gaseous P(NEtMe)2(OH)⁺, doublet, cation of: bis(ethylmethylamino)(hydroxy)phosphine by ωB97X-D3(BJ) -> distance from the P centre to the nearest ligand N atom 1.614 Å, center-to-ligand d_max(P–N) 1.637 Å, P–O separation 1.599 Å, ∠N–P–N 111 degrees, N-P-O bond angle (min.) 101 degrees, θ_max(N–P–O) 113 degrees